hydrogenated amorphous silicon carbide (a-SiC:H, 42 at.% H, Si$_{40}$C$_{44}$H$_{60}$ cell), one Xe atom, at the top of the barrier in one periodic cell's bottleneck, closest contact 2.36 Å between Xe of the gas and H of the glass, opening centred 1.04 Å from the nearest atom of the undisturbed structure
functional: r²SCAN+rVV10
remark: the glass is a bond-switching model; the top is approximate, as no saddle converged
Bader charge of Xe: 0.04 e
largest displacement of an atom of the glass: 1.59 Å
strain energy of the glass: 2.52 eV

porous organosilicate glass (SiCOH) with a CH3:Si ratio of 2:3 (Si$_{27}$C$_{18}$O$_{45}$H$_{54}$ model), one Xe atom, at the top of the barrier in one periodic cell's bottleneck, closest contact 2.84 Å between Xe of the gas and H of the glass, opening centred 2.54 Å from the nearest atom of the undisturbed structure
functional: r²SCAN+rVV10
remark: the glass is a bond-switching model
Bader charge of Xe: 0.03 e
largest displacement of an atom of the glass: 0.80 Å
strain energy of the glass: 0.14 eV

densified a-SiO$_{2}$, one Xe atom, transition state with closest guest–host pair Xe···O at 2.68 Å, in one cell's bottleneck, bounded by a ring of 9 Si plus 9 O and centred 1.64 Å from the nearest atom of the glass without the guest
functional: r²SCAN+rVV10
remark: the glass is a bond-switching model
Bader charge of Xe: 0.07 e
largest displacement of an atom of the glass: 1.15 Å
strain energy of the glass: 2.64 eV

a-Si$_{4}$O$_{5}$N$_{2}$, one Xe atom, most stable site in a single supercell, center 2.58 Å from the nearest unperturbed host atom, shortest guest–host distance d(Xe–O) = 2.91 Å, static
functional: r²SCAN+rVV10
remark: a learned potential made the glass
Bader charge of Xe: 0.06 e
largest displacement of an atom of the glass: 0.34 Å
strain energy of the glass: 0.26 eV